| crystal | symmetry | method | result |
|---|---|---|---|
| Ag$_2$NbO$_2$(PO$_4$) | C2/m | r2SCAN | electrons per atom (filled shells, O 2p) 4.9; band centre from the valence band top (filled shells, O 2p) -3.58 eV |
| MnSbSe2I | C2/m | r2SCAN+rVV10 | electron effective mass 0.41 m_e |